First-principles data

At the HSE06 level, NH4PbI3 (Pnma, No. 62) shows a calculated minimum direct band gap of 3.18 eV, a calculated band gap with SOC of 2.44 eV and a calculated lowest direct bandgap including spin-orbit interaction of 2.46 eV.

According to r2SCAN+rVV10 shifted to the HSE06 gap, RbTlBr2 (P4/mmm, No. 123) has a photon energy hν at the 1 per micron onset of direct absorption of 3.61 eV, a calculated absorption onset energy minus bandgap of 0.90 eV, a photon energy hν at the 10 per micron onset of direct absorption of 4.13 eV, an α at 589 nm (direct transitions only) of 0.00 per μm and an ideal PCE at 0.5 μm absorber thickness (direct transitions only) of 0.7 %.

At the r²SCAN level, MgNiAl3 (Pnma, No. 62) shows a ħω_p (intraband, unscreened) of 4.22 eV, a smallest principal Drude plasma energy ħω_p of 3.28 eV, a lowest volume plasmon energy Ep of 15.52 eV, a −ε1/ε2 at 633 nm of 0.39, a solar-weighted absorptance of an optically thick sample of 30 % and a T_vis of a 10 nm film of 16 %.

According to r2SCAN+rVV10, CsRhTe2 (R-3m) has a principal component of the electric field gradient at the cesium site of -13.3 ×10²¹ V/m², an EFG asymmetry parameter η at the Cs site of 0.00, a modulus of the cesium nuclear quadrupole coupling e²Qq/h of 1.10 MHz, a highest zero-field quadrupole resonance frequency of the Cs nuclei of 0.236 MHz, a principal component of the electric field gradient at the rhodium site of 1.56 ×10²¹ V/m² and an EFG asymmetry parameter η at the Rh site of 0.00.

At the r2SCAN+rVV10 level, K2UPuTe4 (P2/m, No. 10) shows a volume per atom of 36.6 Å³/atom.

At the r²SCAN level, Ca3Pd2Zn (Pnma, No. 62) shows a free-carrier plasma frequency of 2.94 eV, an rms band velocity at the Fermi level of 4.25 ×10⁵ m/s, a ρ0λ product of 25.9 ×10⁻¹⁶ Ω m², a minimum plasma frequency of 2.51 eV, a max. plasma freq. of 3.33 eV and a ρ × λ (best axis) of 21.2 ×10⁻¹⁶ Ω m².

At the r²SCAN level, BaSrPd4Ge2 (P-6m2, No. 187) shows an absorption cross section per unit volume of a small sphere in water from 400 to 700 nm of 34 μm²/μm³ and an absorption cross section per unit volume of a small sphere in water from 700 to 1350 nm of 3.6 μm²/μm³.

At the r²SCAN level, Y6Cu2Zn (Immm, No. 71) shows an Y 4d projected DOS at the Fermi level (states/eV per Y atom) of 0.91, a Cu 3d projected DOS at the Fermi level (states/eV per Cu atom) of 0.097 and a Zn 3d projected DOS at the Fermi level (states/eV per Zn atom) of 0.015.

According to r²SCAN, Mg4RhAu (C2/m, No. 12) has a B0 of 68 GPa.

At the r²SCAN level, Ca2NiAgN (P4/mmm, No. 123) shows a NN Ni–N separation of 1.80 Å, a NN Ca–N separation of 2.51 Å and a NN Ca–Ag separation of 3.09 Å.

According to r2SCAN shifted to the HSE06 gap, K4RaH6 (Cmcm, No. 63) has a static refractive index n(0) of 1.66, an ε∞ of 2.77, a real part of the complex refractive index at 589 nm of 1.72, a long-wavelength birefringence of 0.032, an optical anisotropy Δn (589 nm) of 0.038 and an Abbe number of 17.

According to r2SCAN+rVV10 shifted to the HSE06 gap, C26H32CaN2O14P2 (P-1, No. 2) has a static refractive index n(0) of 1.74, an ε∞ of 3.01, a real part of the complex refractive index at 589 nm of 1.78, a long-wavelength birefringence of 0.330, an optical anisotropy Δn (589 nm) of 0.379 and an Abbe number of 22.

At the r²SCAN level, BaAlF6 (R-3m) shows an elastic shear modulus of 24.0 GPa, an E of 63.7 GPa, a Poisson ratio of 0.33, a calculated density of 4.27 g/cm^3, a K of 61.4 GPa and a Ranganathan–Ostoja-Starzewski anisotropy index of 0.89.

At the r2SCAN+rVV10 level, SrAgScTe3 (Cmcm, No. 63) shows a B0 of 44 GPa.

According to r²SCAN, Mg2PdAu (Fm-3m, No. 225) has a density of states at the Fermi energy of 0.30 per eV per atom.

At the r2SCAN+rVV10 level, ordered CdTe0.75S0.25 (Pmm2, No. 25) shows an elastic shear modulus of 14.1 GPa, an E of 38.4 GPa, a Poisson ratio of 0.36, a calculated density of 5.62 g/cm^3, a K of 46.4 GPa and a Ranganathan–Ostoja-Starzewski anisotropy index of 1.1.